Within r2SCAN meta-GGA, an O atom (bonded to 1 In and 2 Ga; 3.19 Å from the defect) at an O vacancy holding one H (charge -1; as H on metal; the missing O was bonded to 1 In and 2 Ga; nearest metals Ga at 1.6 Å, In at 1.7 Å, Ga at 2.2 Å, Ga at 3.3 Å and In at 3.4 Å) in amorphous In-Ga-O with In:Ga = 1:5 (remark: such values missed their lab check; a learned potential made the glass; metals trap two of the electrons, and in HSE06 such forms are almost never as stable as charge +1; includes a lasting rearrangement of the glass; the sign means little, as η is near 1) is found to have a ¹⁷O NMR quadrupolar coupling parameter C_Q of -5.82 MHz and a quadrupolar asymmetry parameter ηQ of 0.98. An O atom (bonded to 1 In, 1 Ga and 1 Zn at 1.84 to 2.05 Å) in a-InGaZnO (In:Ga:Zn = 1:2:1) (pristine structure from quench run 6) was studied in HSE06 on r2SCAN geometries (remark: such values missed their lab check; a learned potential made the glass), where its ¹⁷O NMR quadrupolar coupling parameter C_Q equals 5.53 MHz. An O atom (bonded to 3 Ga and 1 Zn; 2.88 Å from the defect) at interstitial H (charge +1; as a hydroxyl; nearest metals Ga at 2.4 Å, Ga at 2.4 Å, Ga at 2.6 Å, Ga at 2.9 Å and Ga at 2.9 Å) in amorphous Ga-Zn-O with Ga:Zn = 2:1 was studied in HSE06 on r2SCAN geometries (remark: such values missed their lab check; a learned potential made the glass; includes a lasting rearrangement of the glass), where its ¹⁷O NMR quadrupolar coupling parameter C_Q equals -3.18 MHz. An O atom (bonded to 1 In, 1 Ga and 2 Zn; 2.90 Å from the defect) at an O vacancy holding two H (charge 0; as two H on metals; the missing O was bonded to 1 In and 2 Zn; nearest metals Zn at 2.0 Å, In at 2.0 Å, Zn at 2.3 Å, In at 3.2 Å and Ga at 3.5 Å) in a-InGaZnO (In:Ga:Zn = 3:1:2) was studied in r2SCAN meta-GGA (remark: such values missed their lab check; a learned potential made the glass; the sign means little, as η is near 1), where its ¹⁷O NMR quadrupolar coupling parameter C_Q equals -1.77 MHz and its quadrupolar asymmetry parameter ηQ equals 0.97. Within LAK on r2SCAN geometries, an O atom (bonded to 3 In and 1 Zn; 3.52 Å from the defect) at an O vacancy (charge +2; the missing O was bonded to 1 In, 1 Ga and 1 Zn; nearest metals Zn at 2.3 Å, In at 2.4 Å, Ga at 2.6 Å, In at 3.0 Å and In at 3.2 Å) in a-InGaZnO (In:Ga:Zn = 2:3:1) (remark: such values missed their lab check; a learned potential made the glass; includes a lasting rearrangement of the glass; the sign means little, as η is near 1) is found to have a ¹⁷O NMR quadrupolar coupling parameter C_Q of -1.54 MHz. Within LAK on r2SCAN geometries, an O atom (bonded to 2 Ga and 1 Zn; 2.87 Å from the defect) at an O vacancy with one H 3.9 Å away (charge -1; as H on metal; the missing O was bonded to 3 Ga; the metals nearest to the vacant site are Ga at 1.3 Å, Ga at 1.5 Å, Zn at 1.8 Å, Zn at 3.2 Å and Zn at 3.3 Å) in amorphous Ga-Zn oxide (Ga:Zn = 1:1) (remark: such values missed their lab check; a learned potential made the glass; metals trap two of the electrons) is found to have a ¹⁷O NMR quadrupolar coupling parameter C_Q of -4.95 MHz. Within LAK on r2SCAN geometries, an O atom (bonded to 3 In; 3.61 Å from the defect) at an O vacancy (charge +2; the missing O was bonded to 2 In, 1 Ga and 1 Zn; nearest metals Ga at 1.6 Å, Zn at 2.1 Å, In at 2.6 Å, In at 2.8 Å and Zn at 3.4 Å) in amorphous In-Ga-Zn oxide (In:Ga:Zn = 2:1:2) (remark: such values missed their lab check; a learned potential made the glass) is found to have a ¹⁷O NMR quadrupolar coupling parameter C_Q of 3.35 MHz. An O atom (bonded to 1 In and 2 Ga at 1.84 to 2.22 Å) in amorphous In-Ga-O with In:Ga = 1:2 (pristine structure from quench run 6) was studied in HSE06 on r2SCAN geometries (remark: such values missed their lab check; a learned potential made the glass), where its ¹⁷O NMR quadrupolar coupling parameter C_Q equals 4.89 MHz. Within r2SCAN meta-GGA, an O atom (bonded to 2 In and 2 Ga at 1.91 to 2.24 Å) in amorphous In-Ga oxide (In:Ga = 3:1) (defect-free, quenched sample 5) (remark: such values missed their lab check; a learned potential made the glass) is found to have a ¹⁷O NMR quadrupolar coupling parameter C_Q of -3.17 MHz and a quadrupolar asymmetry parameter ηQ of 0.67. Within LAK on r2SCAN geometries, an O atom (bonded to 3 In and 1 Zn; 2.72 Å from the defect) at an O vacancy (charge +2; the missing O was bonded to 2 In and 1 Zn; nearest metals Zn at 1.7 Å, In at 2.5 Å, In at 2.6 Å, In at 3.4 Å and In at 3.5 Å) in a-InGaZnO (In:Ga:Zn = 10:1:1) (remark: such values missed their lab check; a learned potential made the glass) is found to have a ¹⁷O NMR quadrupolar coupling parameter C_Q of -3.58 MHz. Within HSE06 on r2SCAN geometries, an O atom (bonded to 4 Zn; 2.83 Å from the defect) at an O vacancy holding one H (charge -1; as H on metal; the missing O was bonded to 1 Ga and 3 Zn; nearest metals Zn at 1.8 Å, Zn at 1.9 Å, Ga at 2.3 Å, Zn at 2.4 Å and Zn at 3.3 Å) in amorphous Ga-Zn-O with Ga:Zn = 1:2 (remark: such values missed their lab check; a learned potential made the glass; metals trap two of the electrons, and in HSE06 such forms are almost never as stable as charge +1; includes a lasting rearrangement of the glass) is found to have a ¹⁷O NMR quadrupolar coupling parameter C_Q of -1.62 MHz. Within LAK on r2SCAN geometries, an O atom (bonded to 1 In and 3 Zn; 2.95 Å from the defect) at an O vacancy (charge +2; the missing O was bonded to 2 In and 1 Zn; nearest metals In at 2.4 Å, In at 2.4 Å, Zn at 2.7 Å, Zn at 3.0 Å and Zn at 3.4 Å) in amorphous In-Zn oxide (In:Zn = 1:3) (remark: such values missed their lab check; a learned potential made the glass) is found to have a ¹⁷O NMR quadrupolar coupling parameter C_Q of -3.49 MHz. An O atom (bonded to 1 Ga and 3 Zn at 1.87 to 2.11 Å) in amorphous In-Ga-Zn oxide (In:Ga:Zn = 1:3:6) (defect-free, quenched sample 7) was studied in HSE06 on r2SCAN geometries (remark: such values missed their lab check; a learned potential made the glass), where its ¹⁷O NMR quadrupolar coupling parameter C_Q equals 2.79 MHz. An O atom (bonded to 3 Ga; 2.83 Å from the defect) at an O vacancy holding one H (charge +1; as H on metal; the missing O was bonded to 3 Ga; nearest metals Ga at 1.8 Å, Ga at 1.8 Å, Ga at 3.3 Å, Ga at 3.4 Å and Ga at 3.4 Å) in a-InGaZnO (In:Ga:Zn = 1:3:2) was studied in LAK on r2SCAN geometries (remark: such values missed their lab check; a learned potential made the glass), where its ¹⁷O NMR quadrupolar coupling parameter C_Q equals 6.36 MHz. Within HSE06 on r2SCAN geometries, an O atom (bonded to 2 In and 2 Zn; 3.20 Å from the defect) at interstitial H (charge -1; as a hydroxyl; nearest metals Zn at 2.4 Å, Zn at 2.4 Å, Zn at 2.5 Å, In at 2.5 Å and In at 3.1 Å) in amorphous In-Zn-O with In:Zn = 5:1 (remark: such values missed their lab check; a learned potential made the glass; metals trap two of the electrons, and in HSE06 such forms are almost never as stable as charge +1; includes a lasting rearrangement of the glass) is found to have a ¹⁷O NMR quadrupolar coupling parameter C_Q of -2.11 MHz. An O atom (bonded to 1 In and 2 Zn; to 2 In and 2 Zn without the defect; 3.21 Å from the defect) at interstitial H (charge -1; as H on metal; nearest metals Zn at 1.6 Å, Zn at 1.9 Å, In at 2.2 Å, Zn at 3.0 Å and In at 3.4 Å) in amorphous In-Zn-O with In:Zn = 1:2 was studied in LAK on r2SCAN geometries (remark: such values missed their lab check; a learned potential made the glass; usually not the lowest form at this charge), where its ¹⁷O NMR quadrupolar coupling parameter C_Q equals 4.09 MHz. Within r2SCAN meta-GGA, an O atom (bonded to 2 In and 2 Ga; 3.63 Å from the defect) at interstitial H (charge -1; as H on metal; nearest metals In at 1.8 Å, In at 2.0 Å, Ga at 3.2 Å, Zn at 3.3 Å and Ga at 3.5 Å) in a-InGaZnO (In:Ga:Zn = 3:1:1) (remark: such values missed their lab check; a learned potential made the glass; usually not the lowest form at this charge) is found to have a ¹⁷O NMR quadrupolar coupling parameter C_Q of 1.63 MHz and a quadrupolar asymmetry parameter ηQ of 0.82. Within r2SCAN meta-GGA, an O atom (bonded to 3 In; to 4 In without the defect; 3.35 Å from the defect) at an O vacancy holding one H (charge +1; as H on metal; the missing O was bonded to 4 In; nearest metals In at 2.3 Å, In at 2.4 Å, In at 2.5 Å, In at 2.6 Å and In at 3.5 Å) in am-In2O3 (remark: such values missed their lab check; a learned potential made the glass) is found to have a ¹⁷O NMR quadrupolar coupling parameter C_Q of 5.34 MHz and a quadrupolar asymmetry parameter ηQ of 0.29. An O atom (bonded to 4 Zn; 3.56 Å from the defect) at an O vacancy (charge 0; the missing O was bonded to 2 In and 2 Zn; nearest metals In at 1.5 Å, Zn at 2.0 Å, In at 2.5 Å, Zn at 2.5 Å and Zn at 3.3 Å) in amorphous In-Zn-O with In:Zn = 1:5 was studied in LAK on r2SCAN geometries (remark: such values missed their lab check; a learned potential made the glass; includes a lasting rearrangement of the glass), where its ¹⁷O NMR quadrupolar coupling parameter C_Q equals 3.09 MHz. An O atom (bonded to 2 In and 2 Zn; 3.01 Å from the defect) at interstitial H (charge -1; as a hydroxyl; nearest metals Zn at 2.2 Å, Zn at 2.4 Å, In at 2.5 Å, Zn at 2.7 Å and In at 2.7 Å) in a-InGaZnO (In:Ga:Zn = 5:1:6) was studied in HSE06 on r2SCAN geometries (remark: such values missed their lab check; a learned potential made the glass; it may ionize in a larger cell; metals trap two of the electrons, and in HSE06 such forms are almost never as stable as charge +1; the sign means little, as η is near 1), where its ¹⁷O NMR quadrupolar coupling parameter C_Q equals -1.50 MHz. Within HSE06 on r2SCAN geometries, an O atom (bonded to 3 Ga; 3.40 Å from the defect) at an O vacancy (charge +2; the missing O was bonded to 3 Ga; nearest metals Ga at 1.7 Å, Ga at 2.1 Å, Ga at 2.8 Å, Ga at 3.1 Å and Ga at 3.6 Å) in am-Ga2O3 (remark: such values missed their lab check; a learned potential made the glass; includes a lasting rearrangement of the glass) is found to have a ¹⁷O NMR quadrupolar coupling parameter C_Q of 5.53 MHz. An O atom (bonded to 1 In and 3 Zn at 1.96 to 2.14 Å) in amorphous In-Zn-O with In:Zn = 1:1 (pristine structure from quench run 5) was studied in r2SCAN meta-GGA (remark: such values missed their lab check; a learned potential made the glass), where its ¹⁷O NMR quadrupolar coupling parameter C_Q equals -1.83 MHz and its quadrupolar asymmetry parameter ηQ equals 0.30. Within LAK on r2SCAN geometries, an O atom (bonded to 1 Ga and 3 Zn; 3.54 Å from the defect) at interstitial H (charge +1; as a hydroxyl; nearest metals Zn at 2.4 Å, Zn at 2.5 Å, Zn at 2.6 Å, Zn at 2.8 Å and Zn at 2.8 Å) in amorphous Ga-Zn oxide (Ga:Zn = 1:5) (remark: such values missed their lab check; a learned potential made the glass) is found to have a ¹⁷O NMR quadrupolar coupling parameter C_Q of 2.46 MHz. Within LAK on r2SCAN geometries, an O atom (bonded to 4 In; 2.91 Å from the defect) at interstitial H (charge +1; as a hydroxyl; nearest metals Ga at 2.3 Å, In at 2.4 Å, Ga at 2.6 Å, In at 3.0 Å and In at 3.4 Å) in amorphous In-Ga-O with In:Ga = 2:1 (remark: such values missed their lab check; a learned potential made the glass) is found to have a ¹⁷O NMR quadrupolar coupling parameter C_Q of -1.85 MHz. An O atom (bonded to 3 In and 1 Zn; 3.88 Å from the defect) at interstitial H (charge -1; as H on metal; nearest metals Zn at 1.6 Å, Zn at 1.7 Å, In at 2.9 Å, In at 3.3 Å and Zn at 3.6 Å) in amorphous In-Zn oxide (In:Zn = 2:1) was studied in LAK on r2SCAN geometries (remark: such values missed their lab check; a learned potential made the glass; usually not the lowest form at this charge; includes a lasting rearrangement of the glass), where its ¹⁷O NMR quadrupolar coupling parameter C_Q equals 1.61 MHz. An O atom (bonded to 2 Ga and 1 Zn; 2.33 Å from the defect) at an O vacancy with one H 2.7 Å away (charge -1; as H on metal; the missing O was bonded to 1 In, 1 Ga and 1 Zn; the metals nearest to the vacant site are In at 1.3 Å, Ga at 1.6 Å, Zn at 2.7 Å, In at 3.1 Å and Ga at 3.4 Å) in amorphous InGaZnO4 generated with a cooling rate of 270 K/ps was studied in LAK on r2SCAN geometries (remark: such values missed their lab check; a learned potential made the glass; metals trap two of the electrons, and in HSE06 such forms are almost never as stable as charge +1), where its ¹⁷O NMR quadrupolar coupling parameter C_Q equals 3.46 MHz. An O atom (bonded to 2 In and 1 Ga; 3.69 Å from the defect) at interstitial H (charge -1; as a hydroxyl; nearest metals Zn at 2.5 Å, In at 2.5 Å, In at 2.7 Å, In at 2.8 Å and In at 3.0 Å) in a-InGaZnO (In:Ga:Zn = 4:1:1) was studied in HSE06 on r2SCAN geometries (remark: such values missed their lab check; a learned potential made the glass; metals trap two of the electrons, and in HSE06 such forms are almost never as stable as charge +1; includes a lasting rearrangement of the glass), where its ¹⁷O NMR quadrupolar coupling parameter C_Q equals 3.28 MHz. Within LAK on r2SCAN geometries, an O atom (bonded to 2 Ga and 1 Zn; 3.60 Å from the defect) at interstitial H (charge +1; as a hydroxyl; nearest metals Ga at 2.3 Å, In at 2.5 Å, In at 2.5 Å, Ga at 2.6 Å and Ga at 2.8 Å) in a-InGaZnO (In:Ga:Zn = 1:4:1) (remark: such values missed their lab check; a learned potential made the glass) is found to have a ¹⁷O NMR quadrupolar coupling parameter C_Q of 5.13 MHz. An O atom (bonded to 3 Ga; 3.12 Å from the defect) at an O vacancy with one H 3.9 Å away (charge +1; as H on metal; the missing O was bonded to 3 Ga; the metals nearest to the vacant site are Ga at 1.8 Å, Ga at 2.1 Å, Ga at 2.4 Å, Ga at 2.9 Å and Ga at 3.2 Å) in amorphous Ga-Zn-O with Ga:Zn = 5:1 was studied in LAK on r2SCAN geometries (remark: such values missed their lab check; a learned potential made the glass), where its ¹⁷O NMR quadrupolar coupling parameter C_Q equals 5.52 MHz. An O atom (neighbours Ga at 1.82 Å (which has 4 O), Zn at 1.90 Å (3 O), Zn at 1.95 Å (4 O); 3.13 Å from the defect) at an O vacancy (charge 0; the missing O was bonded to 3 Zn; nearest metals Zn at 1.6 Å, Zn at 1.7 Å, Zn at 2.1 Å, Zn at 3.0 Å and Zn at 3.0 Å) in a-InGaZnO (In:Ga:Zn = 1:1:4) was studied in r2SCAN meta-GGA (remark: such values missed their lab check; a learned potential made the glass; the sign means little, as η is near 1), where its ¹⁷O NMR quadrupolar coupling parameter C_Q equals -4.48 MHz and its quadrupolar asymmetry parameter ηQ equals 0.94. An O atom (bonded to 2 In and 2 Zn; 2.66 Å from the defect) at an O vacancy holding two H (charge 0; as two H on metals; the missing O was bonded to 3 In and 1 Zn; nearest metals In at 2.0 Å, Zn at 2.3 Å, In at 2.5 Å, In at 2.5 Å and Zn at 2.6 Å) in a-InGaZnO (In:Ga:Zn = 2:1:3) was studied in r2SCAN meta-GGA (remark: such values missed their lab check; a learned potential made the glass), where its ¹⁷O NMR quadrupolar coupling parameter C_Q equals 1.30 MHz and its quadrupolar asymmetry parameter ηQ equals 0.27.